Calculated properties

CrMnLaO₆ (space group P3̄1c) was studied in r2SCAN with spin–orbit coupling, where its orbital moments (spins along c, Mn) equals -0.016 μB, its orbital moments (spins along c, Cr) equals -0.012 μB, its orbital moments (spins along [1 −1 0], Mn) equals -0.018 μB and its orbital moments (spins along [1 −1 0], Cr) equals -0.029 μB.
Within DFT (r2SCAN), Cr₂CoAg₂S₆ (space group C2/m) is found to have a mean Bader basin volume (Ag) of 25.9 Å³, a mean Bader basin volume (Co) of 8.9 Å³, a mean Bader basin volume (Cr) of 9.3 Å³ and a mean Bader basin volume (S) of 22.4 Å³.
Within r2SCAN+rVV10, ThPbLi₂Cl₈ (space group P1̄) is found to have an electron density of states mass of 6.9 m_e, an effective density of conduction states at 300 K of 4.5e+20 per cm³, a distance to the next conduction band of 0.01 eV, a hole mass of 3.5 m_e, a hole density of states mass of 5.3 m_e and an effective density of valence states at 300 K of 3.1e+20 per cm³.
Within r2SCAN+rVV10 shifted to the HSE06 gap, LuInI6 (space group C2) is found to have a refractive index at long wavelengths of 2.21, an electronic permittivity of 4.89, a refractive index at 589 nm of 2.38, a birefringence at long wavelengths of 0.060, a birefringence at 589 nm of 0.110 and an onset of direct absorption at 1 per μm of 2.60 eV.
Within r2SCAN+U, HfMn₂Sr₃O₉ (space group P3̄m1) is found to have an elastic constant (C11) of 340 GPa, an elastic constant (C12) of 102 GPa, an elastic constant (C13) of 106 GPa, an elastic constant (C33) of 318 GPa, an elastic constant (C44) of 125 GPa and an elastic constant (C14) of -5.6 GPa.
Within DFT (r2SCAN), Au₂ScY₃ (space group Pmc2₁) is found to have a permittivity at 633 nm (ε1) of -0.82 and a permittivity at 633 nm (ε2) of 18.
Within DFT (r2SCAN), Sr2Pt4Ga3Sn (space group P-4m2) is found to have a computed band gap of 0.00 eV.
Within DFT (r2SCAN), ordered Rb₀.₅K₀.₅O₃ (space group C2/m) is found to have an electron density of states mass of 10 m_e, an effective density of conduction states at 300 K of 8.4e+20 per cm³, a distance to the next conduction band of its spin of 0.25 eV, a hole mass of 3.9 m_e, a hole density of states mass of 9.6 m_e and an effective density of valence states at 300 K of 7.5e+20 per cm³.
Within r2SCAN+U, BaMnS₂O₈ (space group P321) is found to have an energy above hull of 18 meV/atom and a density of 3.69 g/cm³.
Within DFT (r2SCAN), SnV₈Nb₃ (space group P3m1) is found to have a mean Bader charge (Nb) of 0.40 e, a mean Bader charge (V) of -0.06 e and a mean Bader charge (Sn) of -0.70 e.
Within r2SCAN+rVV10, Li2IBr (space group P3m1) is found to have a quadrupole coupling size (Br) of 21.7 MHz and a highest NQR line (Br) of 10.9 MHz.
Within DFT (r2SCAN), V₂TmK₃O₈ (space group P3̄m1) is found to have a hole mass (in the ab plane) of 3.1 m_e and a hole mass (along c) of 3.5 m_e.